Calculations on Zr$_3$N$_2$ (zirconium nitride) [Immm] with DFT-r2SCAN yield a phonon cutoff frequency of 544 cm⁻¹, a centroid of the phonon DOS of 304 cm⁻¹, a Debye temperature θ$_D$ from the average phonon frequency of 583 K, a largest frequency gap in the phonon band structure of 178 cm⁻¹, a zero-point energy (ZPE) of 56.6 meV per atom and a specific heat at constant volume at 298 K of 0.338 J g⁻¹ K⁻¹.

Calculations on LiGdCl$_4$ (lithium gadolinium chloride) [I4$_1$/a] (evaluated at temperature T = 300 K) with DFT-r2SCAN yield a lattice thermal conductivity κ$_L$ of an individual 100 nm crystallite along the a axis of 1.1 W/m-K, a phonon thermal conductivity in the b direction inside one 100 nm grain of 1.1 W/m-K and a c-axis lattice thermal conductivity of a single 100 nm grain of 1.3 W/m-K.

With DFT-r2SCAN, we obtain for TbB3O6 [Pbcn] (at 300 K) a κ$_{lat}$ of 5.7 W/m-K, a κ$_{lat}$ without phonon-isotope scattering of 5.9 W/m-K, a lattice thermal conductivity including grain-boundary scattering (100 nm grains) of 4.4 W/m-K, a thermal diffusivity due to phonons of 2.4 mm²/s, a heat capacity at constant volume (C$_v$) of 2.39 MJ/(m³ K) and a specific-heat-weighted anharmonic phonon linewidth in percent of frequency of 1.6.

Calculations on holes in La3SbN2 [Pmmn] with HSE06 + spin-orbit coupling yield a S (300 K, doping 1e+18 cm⁻³) of 420 μV K⁻¹, a S (300 K, doping 1e+19 cm⁻³) of 233 μV K⁻¹ and a S (300 K, doping 1e+20 cm⁻³) of 81 μV K⁻¹.

Calculations on HgC$_3$NH$_4$Cl$_2$ [P$\bar{1}$] with r2SCAN+rVV10 (remark: without LO-TO splitting) yield a highest phonon wavenumber at q = 0 (without LO–TO splitting) of 3165 cm⁻¹.

With r2SCAN+U, we obtain for pyrochlore Er$_2$O$_7$V$_2$ an atomic volume of 11.1 Å3/atom.

Calculations on YHf$_2$N$_3$ (yttrium hafnium nitride) [P$\bar{3}$m1] with DFT-r2SCAN yield a SC gap of 0.68 meV, a relative spread of the superconducting gap of 42 %, a London length λ$_L$ of 36 nm, a superconducting coherence length of 180 nm, an electronic specific heat coefficient γ including electron-phonon enhancement of 5.6 mJ/(K² mol of formula units) and a N_↑(E$_F$) + N_↓(E$_F$) of 0.25 per eV per atom.

With DFT-r2SCAN, we obtain for Ag2In2SiS6 [Cc] an energy above the convex hull of 0.0 meV per atom, a cohesive energy E$_c$ of 3.63 eV/atom and a D$_{calc}$ of 4.34 g/cc. When it is measured, the density is 4.443 g/cm³ (monoclinic, X-ray density).

With HSE06 + spin-orbit coupling, we obtain for conduction-band electrons in Ba$_5$F$_2$N$_4$Zr [Amm2] a S (600 K, doping 1e+18 cm⁻³) of -519 μV K⁻¹, a S (600 K, doping 1e+19 cm⁻³) of -323 μV K⁻¹, a S (600 K, doping 1e+20 cm⁻³) of -145 μV K⁻¹ and a S (600 K, doping 1e+21 cm⁻³) of -42 μV K⁻¹.

Calculations on BaO$_8$P$_2$Pt [C2/m] with DFT-r2SCAN yield a phonon cutoff frequency of 1201 cm⁻¹, a centroid of the phonon DOS of 477 cm⁻¹, a Debye temperature θ$_D$ from the average phonon frequency of 915 K, a largest frequency gap in the phonon band structure of 189 cm⁻¹, a zero-point energy (ZPE) of 88.7 meV per atom and a specific heat at constant volume at 298 K of 0.378 J g⁻¹ K⁻¹.

Calculations on conduction-band electrons in O$_3$PRb [P2$_1$/c] with r2SCAN + spin-orbit coupling yield a S (600 K, doping 1e+18 cm⁻³) of -491 μV K⁻¹, a S (600 K, doping 1e+19 cm⁻³) of -295 μV K⁻¹ and a S (600 K, doping 1e+20 cm⁻³) of -123 μV K⁻¹.

Calculations on orthorhombic ClCsO$_4$ with DFT-HSE06 yield a high-frequency dielectric constant of 2.15, a refractive index (RI) of 1.47, a birefringence of 0.005, a sub-gap reflectivity R of 0.036 and an electronic contribution to the polarizability of 7.68 Å³ per formula unit. In the lab, it shows a refractive index of 1.479 (at 589 nm).

Calculations on positive charge carriers (holes) in In$_2$Se$_3$TeZn [P1] with r2SCAN + spin-orbit coupling yield a (PF/τ)_max (300 K, abs(S) ≥ 100 μV/K) of 4.7 ×10¹⁰ W/(m K² s) and a (PF/τ)_max (600 K, abs(S) ≥ 100 μV/K) of 19 ×10¹⁰ W/(m K² s).

Calculations on half-Heusler PtSbTb with DFT-r2SCAN yield a F$_{vib}$ including zero-point energy at 50 K of 21 meV per atom, a F$_{vib}$ including zero-point energy at 100 K of 15 meV per atom, a F$_{vib}$ including zero-point energy at 200 K of -11 meV per atom, a F$_{vib}$ including zero-point energy at 298 K of -48 meV per atom, a F$_{vib}$ including zero-point energy at 600 K of -208 meV per atom and a F$_{vib}$ including zero-point energy at 1000 K of -479 meV per atom.

With r2SCAN + spin-orbit coupling, we obtain for positive charge carriers (holes) in Mg(ClO$_3$)$_2$·2H$_2$O [P2$_1$/c] a S (900 K, doping 1e+18 cm⁻³) of 835 μV K⁻¹, a S (900 K, doping 1e+19 cm⁻³) of 637 μV K⁻¹, a S (900 K, doping 1e+20 cm⁻³) of 439 μV K⁻¹ and a S (900 K, doping 1e+21 cm⁻³) of 242 μV K⁻¹.

With DFT-r2SCAN, we obtain for orthorhombic GaNdO$_3$ a static relative permittivity of 20.2. As measured, GaNdO3 (Pnma) has a static permittivity of 22 (at microwave frequency).